DFT results

r²SCAN gives La4CoNi16Ru3 (P-6) (remark: the magnetic order is undecided) a largest atomic moment of 1.95 μB, a magnetisation of 0.38 T, a size of the spin polarisation at Fermi level of 36 % and a lead of parallel spins over the best other order of 2 meV per magnetic atom.
r²SCAN predicts that Ni3InSnS2 (R-3m, #166) (remark: the magnetic order is undecided) has a largest atomic moment of 0.07 μB, a magnetisation of 0.03 T, a size of the spin polarisation at Fermi level of 8 % and a lead of parallel spins over the best other order of 0.0 meV per magnetic atom.
r²SCAN predicts that TiNbMn2Si2 (Pmn21) has a largest atomic moment of 2.58 μB, a magnetisation of 0.62 T, a size of the spin polarisation at Fermi level of 16 % and a lead of parallel spins over the best other order of 19 meV per magnetic atom.
r²SCAN+rVV10 gives ordered Ni3Ge0.5Si0.5 (P4/mmm, #123) (remark: the magnetic order is undecided) a largest atomic moment of 0.06 μB, a magnetisation of 0.03 T and a size of the spin polarisation at Fermi level of 38 %.
r²SCAN gives LiFe3Rh4 (Im-3m, #229) a largest atomic moment of 3.42 μB, a magnetisation of 1.50 T, a size of the spin polarisation at Fermi level of 17 % and a lead of parallel spins over the best other order of 109 meV per magnetic atom.
r²SCAN+U gives Ba2MnO3 (C2/c, #15) a largest atomic moment of 3.85 μB, a magnetisation of 0.00 T and a lead of parallel spins over the best other order of -91 meV per magnetic atom.
HSEsol gives LiSr8Co14RuO32 (Pm, #6) (remark: the magnetic order is undecided) a largest atomic moment of 1.42 μB and a magnetisation of 0.06 T.
r²SCAN+rVV10 gives BaCuGeO (P4/nmm, #129) (remark: the magnetic order is undecided) a largest atomic moment of 0.29 μB, a magnetisation of 0.04 T, a size of the spin polarisation at Fermi level of 75 % and a lead of parallel spins over the best other order of 1 meV per magnetic atom.
r²SCAN predicts that Sr4Ca4Co5Fe3O24 (P1, #1) has a largest atomic moment of 2.88 μB, a magnetisation of 0.68 T, a size of the spin polarisation at Fermi level of 85 % and a lead of parallel spins over the best other order of 11 meV per magnetic atom.
HSE06 gives RbSr3Cu11CoO16 (Cm) a largest atomic moment of 1.75 μB, a magnetisation of 0.18 T and a lead of parallel spins over the best other order of -75 meV per magnetic atom.
r²SCAN gives La7O6(O2)5 (C2/m) (remark: the magnetic order is undecided) a largest atomic moment of 0.33 μB, a magnetisation of 0.03 T and a lead of parallel spins over the best other order of 0.0 meV per magnetic atom.
r²SCAN predicts that Ti4NiAg5 (P4/mmm, #123) (remark: the magnetic order is undecided) has a largest atomic moment of 0.32 μB, a magnetisation of 0.00 T, a size of the spin polarisation at Fermi level of 0.00 % and a lead of parallel spins over the best other order of -2 meV per magnetic atom.
r²SCAN predicts that Fe2SiB2 (Cmmm, #65) has a largest atomic moment of 1.38 μB, a magnetisation of 0.73 T, a size of the spin polarisation at Fermi level of 11 % and a lead of parallel spins over the best other order of 30 meV per magnetic atom.
r²SCAN gives NaGdO2 (I41/amd, #141) a largest atomic moment of 6.86 μB, a magnetisation of 0.00 T and a lead of parallel spins over the best other order of -6 meV per magnetic atom.
r²SCAN+rVV10 gives La3Sc2Sn3 (P63/mcm, #193) a largest atomic moment of 0.41 μB, a magnetisation of 0.14 T and a size of the spin polarisation at Fermi level of 46 %.
r²SCAN predicts that ScCo2As (Fm-3m, #225) has a largest atomic moment of 1.24 μB, a magnetisation of 0.45 T, a size of the spin polarisation at Fermi level of 100 % and a lead of parallel spins over the best other order of 159 meV per magnetic atom.
r²SCAN+rVV10 gives Pb15GdAsS15 (R-3m) (remark: the magnetic order is undecided) a largest atomic moment of 6.98 μB, a magnetisation of 0.10 T and a lead of parallel spins over the best other order of -2 meV per magnetic atom.
r²SCAN+U+rVV10 predicts that Ba16SrV7I48 (P-1) (remark: the magnetic order is undecided) has a largest atomic moment of 2.69 μB, a magnetisation of 0.09 T and a lead of parallel spins over the best other order of 0.0 meV per magnetic atom.
r²SCANh predicts that Ca16La7BeSb8O48 (P1, #1) (remark: the magnetic order is undecided) has a largest atomic moment of 0.52 μB.
r²SCAN predicts that Mn5Pd2 (Immm) has a largest atomic moment of 3.98 μB, a magnetisation of 0.00 T, a size of the spin polarisation at Fermi level of 0.00 % and a lead of parallel spins over the best other order of -246 meV per magnetic atom.
r²SCAN gives VWO5 (Pnma, #62) (remark: the magnetic order is undecided) a largest atomic moment of 0.68 μB, a magnetisation of 0.13 T and a lead of parallel spins over the best other order of 0.0 meV per magnetic atom.
r²SCAN+U predicts that HgMn6O13 (P-1, #2) (remark: the magnetic order is undecided) has a largest atomic moment of 2.71 μB.
r²SCAN predicts that MnAlN2 (P3m1, #156) (remark: the magnetic order is undecided) has a largest atomic moment of 2.94 μB, a magnetisation of 0.00 T and a size of the spin polarisation at Fermi level of 0.00 %.
r²SCAN+U predicts that TiGeVO6 (P42nm, #102) has a largest atomic moment of 0.81 μB, a magnetisation of 0.00 T and a lead of parallel spins over the best other order of -5 meV per magnetic atom.